Calculated properties

Y₂AgCd (space group P4/mmm, tetragonal), +3.6% biaxial strain in the (001) plane
functional: DFT-r2SCAN
out-of-plane strain ε_⊥ for the (001) orientation: -3.580 %

Ni₇Au₂ (space group P3̄1m, trigonal)
functional: MACE-MPA-0 (machine-learned potential)
elastic constant C44: 59.84 GPa
VRH Poisson's ratio: 0.334
polycrystalline P-wave velocity: 4.702 km/s
isotropic aggregate V_S: 2.349 km/s
elastic Debye temperature θ_D: 336.6 K

ScTa₅ (space group P6̄2m, hexagonal), at 1 GPa
functional: HSEsol+SOC
DOS near E_F (about ±0.2 eV): 0.788 states/eV per atom

CuMoO₄ (copper(II) molybdate) (space group Cmcm, orthorhombic), +1.6% uniaxial strain along [100]
functional: HSE03
calculated bandgap energy: 3.16 eV

CaFeOTe (space group P2₁/m, monoclinic), -1% biaxial strain in the (001) plane
functional: DFT-HSE06
calculated bandgap energy: 2.54 eV

CsHgN3O6 (space group R3)
functional: MACE-MPA-0 (machine-learned potential)
elastic constant C11: 13.11 GPa
elastic constant C12: 9.10 GPa
elastic constant C13: 5.52 GPa
elastic constant C33: 20.57 GPa
elastic constant C44: -8.14 GPa

NiAu₃ (space group I4/mmm, tetragonal)
functional: DFT-r2SCAN
mean Fermi speed: 5.664 10⁵ m/s

GaVO₄ (gallium vanadate) (space group Pnc2, orthorhombic)
functional: DFT-HSE06
calculated bandgap energy: 3.38 eV

LaCaPS (space group R-3m)
functional: PET-MAD-S 1.6 (machine-learned potential)
shear modulus (VRH average): 15.24 GPa
VRH Young's modulus: 41.57 GPa
elastic constant C11: 79.77 GPa
elastic constant C12: 58.34 GPa
elastic constant C13: 33.37 GPa
elastic constant C33: 63.09 GPa

BaScGeF (space group P4/nmm, tetragonal)
functional: DFT-HSE06
calculated bandgap energy: 1.42 eV

Mn₂Cr₃AlS₈ (space group R3̄m, rhombohedral)
functional: HISS
atomic volume: 18.6 Å³ per atom

Pb4SSe2Te (space group P-4m2)
functional: DFT-PBEsol
ΔE_f: -0.23 eV per atom

RbTaI6 (space group R-3m)
functional: DFT-r2SCAN
remark: doubtful: it relaxed to a cell whose proportions differ from the given one's by over 8%
ΔE_f: -1.01 eV per atom

NbW2Pt2Al4 (space group C222), at 4 GPa
functional: DFT-r2SCAN
remark: doubtful: the average over energy may be far from the value at the Fermi level itself, and can even change the other way
DOS near E_F (about ±0.2 eV): 0.627 states/eV per atom

Ba₃Ga₂O₆ (space group I4/mmm, tetragonal), at 5 GPa
functional: DFT-r2SCAN
unit cell dimension a: 3.915 angstrom
c-axis lattice parameter: 21.32 angstrom
density ρ: 6.582 g/cm3
⟨d_NN⟩: 2.134 angstrom
shortest bond length from Ba to its first coordination sphere: 2.654 angstrom
distance from Ba to its farthest first-shell neighbor: 2.828 angstrom

ScMnTiSi2 (space group C2/m)
functional: DFT-r2SCAN
DOS near E_F (about ±0.2 eV): 0.721 states/eV per atom

MnRhCoGe (space group F4̄3m, cubic)
functional: DFT-PBEsol
atomic volume: 12.5 Å³ per atom

Sc₂VPO₈ (space group I4̄m2, tetragonal), at 6 GPa
functional: LAK
atomic volume: 11.0 Å³ per atom

Pt₄CoNi₅ (space group P4/mmm, tetragonal)
functional: DFT-PBEsol
min. optical phonon freq. at Γ (imag. as negative): 51.42 cm⁻¹

BaMoPO₆ (space group P3̄1c, trigonal)
functional: DFT-PBEsol
ΔE_f: -2.36 eV per atom

CoCu₅ (space group C2/m, monoclinic)
functional: MACE-MPA-0 (machine-learned potential)
remark: without LO-TO splitting
ω_max(Γ): 241 cm⁻¹

Rh₃NiGa₂ (space group P3̄m1, trigonal), -3% uniaxial strain along [1-100]
functional: DFT-r2SCAN
average transverse strain: 1.057 %

MnSe₂ (manganese diselenide) (space group P3̄m1, trigonal), spins 120° spiral
functional: rev-vdW-DF2
remark: doubtful
energy difference ΔE with respect to the FM-initialised solution: 12.02 meV per Mn atom

Fe₅Ga₇ (space group I4mm, tetragonal), on the lattice of Fe5Sn7
functional: DFT-PBEsol
calculated bandgap energy: 0.00 eV

NpRh₂Ge₂ (space group I4/mmm, tetragonal)
functional: DFT-PBEsol
unit cell dimension a: 4.048 angstrom
c-axis lattice parameter: 10.43 angstrom
density ρ: 11.43 g/cm3
⟨d_NN⟩: 2.573 angstrom
shortest bond length from Np to its first coordination sphere: 3.125 angstrom
distance from Np to its farthest first-shell neighbor: 3.300 angstrom

LaBiO2 (space group R-3m)
functional: DFT-PBEsol
atomic volume: 20.6 Å³ per atom

Ca2AuCu4As3 (space group P-4m2), +2.4% biaxial strain in the (001) plane
functional: DFT-HSE06
calculated bandgap energy: 0.00 eV

ZrW₂HfC₄ (space group C2/m, monoclinic)
functional: DFT-r2SCAN
avg. NN distance at the Hf site (6 neighbors): 2.283 angstrom

Ir7RhNi2 (space group P3m1), +3% uniaxial strain along [0001]
functional: DFT-PBEsol
remark: doubtful: the average over energy may be far from the value at the Fermi level itself, and can even change the other way
DOS near E_F (about ±0.2 eV): 1.461 states/eV per atom

AsTaO₄ (space group P4̄m2, tetragonal)
functional: DFT-r2SCAN
calculated lowest direct bandgap: 1.753 eV

Na₂AgTl₃S₆ (space group C2/m, monoclinic), +1.5% biaxial strain in the (001) plane
functional: sX-LDA
calculated lowest direct bandgap: 0.901 eV

Ba₂Lu₂O₅ (space group Ima2, orthorhombic), +0.75% biaxial strain in the (100) plane
functional: DFT-PBEsol
calculated lowest direct bandgap: 2.296 eV